DFT results

CoCl2 (10-14), ligand transfer Cl* + H(Me2amd) → Me2amd* + HCl (Me2amd = N,N'-dimethylacetamidinate), which hands Me2amd to a top Co atom (originally bonded to 5 Cl), 1.49 nm² cell by r2SCAN+rVV10 (remark: the saddle may be that of another motion) -> Bader charge of the reacting Co atom at the transition state 1.21 e, Bader charge of the reacting Cl atom at the transition state -0.30 e, Bader charge of the reacting H atom at the transition state 0.35 e